| Compound | Symmetry | System | Method | Remark | Result |
|---|---|---|---|---|---|
| SnCu$_4$Mg (100) | F$\bar{4}$3m | top layer Mg, then 2 Cu and, on the other side, top layer 2 Cu, then Sn | r2SCAN meta-GGA | - | averaged surface energy E$_{surf}$ 1.44 J/m2; azimuthally averaged mean surface stress (tensile > 0) 1.0 N/m |
| Zn$_3$MgSe$_4$ | I$\bar{4}$2m | - | r2SCAN meta-GGA | - | mean atomic volume 24 Å³ per atom |
| thortveitite (scandium pyrosilicate) | - | (111) face, top layer O, then ScO, from the bulk band edges | r2SCAN meta-GGA | - | E$_{vac}$ − E$_{CBM}$ 2.3 eV |
| ZnTe (zinc telluride) | F$\bar{4}$3m | Mg interstitial migration, zinc-blende, charge state +2 | HSE06 hybrid DFT | - | migration barrier for 3D diffusion 0.63 eV |
| In2TiO5 | Pnma | Ti on In's site, site 4c at 0.17 0.25 0.74 | r2SCAN with HSE06 band edges | further charges may be stable | spectral width of the emission at T = 300 K (h⁺ capture, initial q = 0) 0.60 eV |
| Bi$_2$(SeO$_3$)$_3$ (bismuth(III) selenite) | P2$_1$/c | O self-interstitial | HSE06 hybrid DFT | further charges may be stable | (2−/0) thermodynamic transition level above the valence band edge 2.80 eV; (2−/0) thermodynamic transition level below the conduction band edge 1.98 eV |
| NiZnSn | F-43m | neutral Sn vacancy, Sn-rich | r2SCAN meta-GGA | - | formation energy before relaxation 2.83 eV; net magnetic moment change Δμ 0.0 Bohr magnetons |
| AlCuGeS$_4$ | I$\bar{4}$ | Sb on the Ge site, in the growth environment that most promotes this defect | r2SCAN with HSE06 band edges | - | formation energy for E$_F$ in the middle of the band gap 1.31 eV |
| RuMnAs (0001) | P$\bar{6}$2m | top layer Ru$_3$As$_2$, then Mn$_3$As | r2SCAN meta-GGA | - | WF 4.7 eV |
| Pb$_{0.867}$Ag$_{0.133}$Se | Fm$\bar{3}$m | random solid solution | r2SCAN+rVV10 | - | E$_{mix}$ 29.6 meV/atom; regular solution parameter Ω 0.513 eV per shared site; net spin magnetization 0.00 Bohr magnetons per atom; mass density 8.19 g/cm3; deviation from Vegard's law, (V − V$_{Vegard}$)/V$_{Vegard}$ 0.1 % |
| alpha-Al2O3 | R-3c | La on Al's site next to interstitial H | HSE06 hybrid DFT | the host may rearrange around La_Al–H_i(+3) | net spin moment at charge +3 2 Bohr magnetons |
| Ca$_2$RuO$_4$ (dicalcium ruthenate) | Pbca | - | r2SCAN meta-GGA | - | E$_f$ -2.4 eV per atom |
| Ho$_2$CuS$_2$O$_{14}$Te$_2$ (001) | P$\bar{1}$ | top layer Ho, then O | r2SCAN meta-GGA | 4f moments left out | site-projected magnetic moment of the outermost Cu atoms 0.68 Bohr magnetons |
| BaTi$_5$O$_{11}$ (barium pentatitanate) | P2$_1$/c | Ta on the Ti site, 4e site, x = 0.48, y = 0.51, z = 0.73, in the growth limit that most favours the defect | r2SCAN with HSE06 band edges | further charges may be stable | formation energy at the VBM for charge state +1 -3.54 eV |
| Co0.75Mn0.25Si | P213 | random alloy | r2SCAN meta-GGA | - | E$_{mix}$ 27.4 meV/atom; regular solution parameter Ω 0.292 eV per shared site; net spin magnetization 0.27 Bohr magnetons per atom; mass density 6.60 g/cm3; deviation from Vegard's law, (V − V$_{Vegard}$)/V$_{Vegard}$ -0.2 % |
| wurtzite zinc monoxide | - | Ga on the Zn site, in the growth environment that most promotes this defect | r2SCAN with HSE06 band edges | further charges may be stable | formation energy for E$_F$ in the middle of the band gap -1.24 eV |
| Rb$_2$Se$_3$ (010) | Cmc2$_1$ | top layer Se, then 2 Se | r2SCAN+rVV10 | - | outward displacement of the outermost Se atoms relative to the slab centre 0.07 angstrom |
| BaMn4O8 | I4/m | - | r2SCAN+U | - | closest Mn–O contact distance 1.86 angstrom; closest Ba–O contact distance 2.83 angstrom |
| wurtzite gallium mononitride | - | As on the N site adjacent to Cd on the Ga site | HSE06 hybrid DFT | As_N–Cd_Ga can rearrange into a lower defect | (0/+) thermodynamic transition level above the valence band edge 0.50 eV; (0/+) thermodynamic transition level below the conduction band edge 2.70 eV; (−/0) thermodynamic transition level above the valence band edge 1.51 eV; (−/0) thermodynamic transition level below the conduction band edge 1.69 eV |
| wurtzite BP | P63mc | neutral P vacancy, P-rich | r2SCAN meta-GGA | - | formation energy before relaxation 6.34 eV; net magnetic moment change Δμ 1 Bohr magnetons |
| VPt$_2$Se$_3$ | P2$_1$/m | - | r2SCAN+rVV10 | - | exfoliation energy per unit area 22.7 meV Å⁻²; layer exfoliation energy (ΔE$_{exf}$) 69 meV/atom; interlayer binding energy for an energetically more favourable stacking 24.5 meV Å⁻²; single-layer electronic density of states at the Fermi energy 0.41 per eV per atom; work function W of the 2D sheet 5.17 eV |
| RuAgF$_7$ | P2$_1$/c | - | r2SCAN+rVV10 | - | exfoliation energy per unit area 17.3 meV Å⁻²; layer exfoliation energy (ΔE$_{exf}$) 31 meV/atom; exfoliation energy E$_{exf}$ with the layer frozen at its bulk geometry 22.8 meV Å⁻²; ionisation energy of the monolayer 8.85 eV; monolayer electron affinity 8.00 eV |
| LiNH$_3$At | P2$_1$ | - | r2SCAN+rVV10 | - | exfoliation energy per unit area 15.3 meV Å⁻²; layer exfoliation energy (ΔE$_{exf}$) 36 meV/atom; ionisation energy of the monolayer 5.22 eV; monolayer electron affinity 1.23 eV |
| PdSiS3 | C2/m | (001) surface, ending in S over Si | r2SCAN+rVV10 | - | outward displacement of the outermost S atoms relative to the slab centre -0.01 angstrom |